## (010)-oriented MgAg2SiSSe3 surface (space group Cm), 4.1 Å film
DFT-PBEsol results
specific surface energy: 0.39 J/m^2

## KReCl5F (space group I4mm)
DFT-r2SCAN results
density of states N(E) averaged over approximately EF ± 0.4 eV: 0.479 states/eV per atom
spin polarisation of the electronic states near the Fermi level: 99.92 %
maximum site-projected spin moment: 1.650 Bohr magnetons

## ordered Mg0.25Cd0.75Te (space group P-43m), Sb_Te defect, 1 in 16
AM05 results
remark: doubtful
net spin magnetic moment per cell: 0.474 Bohr magnetons
maximum site-projected spin moment: 0.135 Bohr magnetons

## Pd9Ag2Sn (space group P4/mmm)
r2SCAN-L results
density of states N(E) averaged over approximately EF ± 0.4 eV: 0.837 states/eV per atom

## Ti2Co3Ni4Al5 (space group P4mm), Ir_Co defect (site 2 of 3), 8.33% Ir
DFT-r2SCAN results
density of states N(E) averaged over approximately EF ± 0.4 eV: 0.647 states/eV per atom

## Ir5CuAl4 (space group P4/mmm)
SevenNet-0 (machine-learned potential) results
lowest optical phonon frequency at Γ (imaginary shown as negative): 46.20 cm^-1

## CuSn2Sb3 (space group Cc)
DFT-PBEsol results
density of states N(E) averaged over approximately EF ± 0.4 eV: 0.177 states/eV per atom

## CsAuF6 (space group R-3), (11-20) surface, 8.0 Å film
HISS results
ionization energy: 11.44 eV